Calculated properties

When SiH4/C49-TiSi2(021) (Si-terminated, a < c < b) is calculated with optB88-vdW//rev-vdW-DF2 (remark: the same calculation in rev-vdW-DF2 missed its lab check), the adsorption energy E_ads (negative = bound) is -0.21 eV.